Simulation summary

formula	space group	case	functional	remark	result
Cu2ZnSnS4	I-42m	Sn-site Re, substitution level 1/5	r²SCAN	-	total spin moment per cell 1 Bohr magnetons; max. atomic spin moment ms 0.495 Bohr magnetons
MgPdAu6	I4/mmm	(100) surface, 10.0 Å film	PBEsol	-	electron work function 4.88 eV
hexagonal Y3NiAl3Ge2	P-62m	(10-10) surface, 11.9 Å film	PBEsol	-	surface energy per unit area 1.26 J m-2
Zr6NbAu	C2/m	In substituting for Au, 1 in 4	BEEF-vdW	-	electronic density of states near the Fermi level (within about 0.4 eV) 1.283 states/eV per atom
tetragonal Ti2TaGe2	P4/mbm	neutral V_Ta defect, 30-atom cell	vdW-DF	-	electronic density of states near the Fermi level (within about 0.4 eV) 0.612 states/eV per atom
tetragonal CoAu2Zn5	I4/mmm	(1 0 0) surface, 9.8 Å film	r²SCAN	-	surface energy per unit area 1.26 J m-2
orthorhombic Ti5Ta5Si6	Amm2	-	r²SCAN	-	a 5.065 Å; unit-cell edge length b 13.16 Å; c-axis length 7.367 Å
monoclinic Ir2Ni8Zn	C2/m	(1 0 0) surface, 12.2 Å film	HSE06	-	electronic density of states near the Fermi level (within about 0.2 eV) 0.239 states/eV per atom; spin polarization near the Fermi level 20.52 %; max. atomic spin moment ms 1.107 Bohr magnetons
monoclinic Ca5MnSe6	C2/m	-	EV93	-	max. atomic spin moment ms 4.419 Bohr magnetons
tetragonal SrRu2SiP	I4mm	Mn_Ru defect, 1 in 10	PBEsol	-	a 4.108 Å; c-axis length 10.20 Å; mean distance between the dopant and its 4 nearest neighbours 2.308 Å; change in average atomic volume -0.431 %
In5NP2Sb2	R3m	(11-20) surface, 6.3 Å film	rev-vdW-DF2	doubtful: the cells may differ in a second way, such as a distortion that only some of them made, so their differences needn't come from the stated change	E_vac − E_CBM 4.53 eV
rhombohedral ScPt4Al3	R-3m	(11-20) surface, 4.3 Å film	HSE06	-	computed band-gap energy 0.00 eV